rhombohedral SrMg2Ag9 in R-3m, V_Sr⁰ center, 48-atom cell by r²SCAN+SOC → density of states within about 0.4 eV of the Fermi level 0.302 states/eV per atom
orthorhombic SrBi2S4 in Cmcm, As_S center (next to 4 Bi), 6.25% As by GW (G₀W₀@r²SCAN) → calculated widest gap near the Fermi level 0.609 eV, calculated gap between filled and empty levels 0.609 eV
LiCN in Pnma, (110) surface, 10.1 Å film by DFT (r2SCAN) → electron affinity 1.83 eV
tetragonal Ba2CaReO6(100) in I4/m, 11.8 Å film by DFT (PBEsol) → calculated band gap 0.00 eV
orthorhombic TaRhGe(010) in Pnma, 3.8 Å film by WC → density of states within about 0.2 eV of the Fermi level 0.875 states/eV per atom
monoclinic YHSe2 in P21/m by HSE06+D3 → volume 24.8 Å³/atom
tetragonal Fe8Sn(001) in I4/mmm, 7.1 Å film by DFT (r2SCAN) → density of states within about 0.2 eV of the Fermi level 0.835 states/eV per atom, spin polarisation near the Fermi level -60.77 %, largest spin moment on one atom 3.050 μB
rhombohedral LaRuPd2Al4 in R-3m, Al_Ru⁰ center, 32-atom cell by hybrid DFT (HSE06) → density of states within about 0.4 eV of the Fermi level 0.348 states/eV per atom